First-principles data

ZrHf3N (space group Cm) was studied in r2SCAN meta-GGA, where its resistivity times mean free path along worst axis equals 110 ×10⁻¹⁶ Ω m². Al2Ca2Ge3 (space group C2/m) was studied in r2SCAN meta-GGA, where its resistivity times mean free path along worst axis equals 61.3 ×10⁻¹⁶ Ω m². Pd4Ni2P3 (space group Amm2) was studied in r2SCAN meta-GGA, where its resistivity times mean free path along worst axis equals 15.1 ×10⁻¹⁶ Ω m². Within r2SCAN meta-GGA, Ga4V2Hf (space group I4/mmm) is found to have a resistivity times mean free path along worst axis of 126 ×10⁻¹⁶ Ω m². ordered SrIn0.5Al0.5 (space group P4/mmm) was studied in r2SCAN meta-GGA, where its resistivity times mean free path along worst axis equals 17.0 ×10⁻¹⁶ Ω m². CrHfTe4 (space group P2/m) was studied in r2SCAN+rVV10, where its resistivity times mean free path along worst axis equals 46.6 ×10⁻¹⁶ Ω m² and its spin polarisation of current equals 5 %. Within r2SCAN meta-GGA, CeY2Pb7 (space group Cmmm) is found to have a resistivity times mean free path along worst axis of 28.1 ×10⁻¹⁶ Ω m² and a spin polarisation of current of -8 %. Within r2SCAN meta-GGA, InTi2ScC (space group P4/mmm) is found to have a resistivity times mean free path along worst axis of 32.9 ×10⁻¹⁶ Ω m². Within r2SCAN meta-GGA, Ta2ScBa3O9 (space group P-3m1) is found to have a resistivity times mean free path along worst axis of 27.3 ×10⁻¹⁶ Ω m². Al3AgCa4 (space group Pmm2) was studied in r2SCAN meta-GGA, where its resistivity times mean free path along worst axis equals 89.1 ×10⁻¹⁶ Ω m². PdIr2Rh3 (space group P4/mmm) was studied in r2SCAN meta-GGA, where its resistivity times mean free path along worst axis equals 6.72 ×10⁻¹⁶ Ω m². Within r2SCAN meta-GGA, NbCoPd (space group Cmcm) is found to have a resistivity times mean free path along worst axis of 17.8 ×10⁻¹⁶ Ω m². Zn2Ni2Sr (space group I4/mmm) was studied in r2SCAN meta-GGA, where its resistivity times mean free path along worst axis equals 18.0 ×10⁻¹⁶ Ω m². Pd2AuGa8 (space group C2/m) was studied in r2SCAN meta-GGA, where its resistivity times mean free path along worst axis equals 27.5 ×10⁻¹⁶ Ω m². Within r2SCAN meta-GGA, eta-InCu2 is found to have a resistivity times mean free path along worst axis of 17.1 ×10⁻¹⁶ Ω m². GaAu3Pd12 (space group P4/mmm) was studied in r2SCAN meta-GGA, where its resistivity times mean free path along worst axis equals 9.76 ×10⁻¹⁶ Ω m² and its spin polarisation of current equals 4 %.